| Formula | Space group | Theory | Result |
|---|---|---|---|
| Hf<sub>2</sub>AlGa<sub>5</sub> | Cmmm | DFT-r2SCAN | mean interatomic distance between aluminum and its 12 nearest neighbouring atoms 2.878 angstrom |
| Ni<sub>12</sub>AlAgCu<sub>2</sub> | P-1 | DFT-r2SCAN | mean interatomic distance between aluminum and its 12 nearest neighbouring atoms 2.503 angstrom |
| Ag<sub>10</sub>AlCd | C2/m | DFT-r2SCAN | mean interatomic distance between aluminum and its 12 nearest neighbouring atoms 2.871 angstrom; mean interatomic distance between cadmium and its 12 nearest neighbouring atoms 2.934 angstrom |
| Pd<sub>2</sub>Au<sub>12</sub>AlIn | Cmmm | DFT-PBEsol | mean interatomic distance between aluminum and its 12 nearest neighbouring atoms 2.828 angstrom |
| Ti10AlGa | C2/m | DFT-r2SCAN | mean interatomic distance between aluminum and its 12 nearest neighbouring atoms 2.865 angstrom; mean interatomic distance between gallium and its 12 nearest neighbouring atoms 2.860 angstrom |
| Ag<sub>7</sub>AuAl<sub>2</sub>Sb | Cm | DFT-r2SCAN | mean interatomic distance between aluminum and its 12 nearest neighbouring atoms 2.858 angstrom |